PBE+D3(BJ) predicts that ordered W<sub>0.25</sub>Mo<sub>0.75</sub>Se<sub>2</sub> in Pmm2 has a hole effective mass m<sub>h</sub>* harmonically averaged over directions of 0.904 m_e.